At the HSE06 on r2SCAN geometries level, a Zn atom (neighbours O at 1.96, 1.97 and 2.15 Å; H at 1.65 Å; nearest metal Zn at 2.80 Å; 1.65 Å from the defect) at an O vacancy holding one H (charge -1; as H on metal; the missing O was bonded to 4 Zn; nearest metals Zn at 1.6 Å, Zn at 1.8 Å, Zn at 2.1 Å, Zn at 2.3 Å and Zn at 3.1 Å) in a-Ga-Zn-O (cation ratio Ga:Zn = 1:5) (remark: such values missed their lab check; a learned potential made the glass; it may ionize in a larger cell; metals trap two of the electrons, and in HSE06 such forms are almost never as stable as charge +1) shows a zinc-67 quadrupolar coupling C_Q of 25.5 MHz and a η (EFG) of 0.74.
According to LAK on r2SCAN geometries, a Zn atom (bonded to 3 O; to 4 O without the defect; 1.82 Å from the defect) at an O vacancy (charge 0; the missing O was bonded to 4 Zn; nearest metals Zn at 1.8 Å, Zn at 1.8 Å, Zn at 1.9 Å, Zn at 3.0 Å and Ga at 3.3 Å) in a-Ga-Zn-O (cation ratio Ga:Zn = 1:1) (remark: such values missed their lab check; a learned potential made the glass) has a zinc-67 quadrupolar coupling C_Q of 23.4 MHz.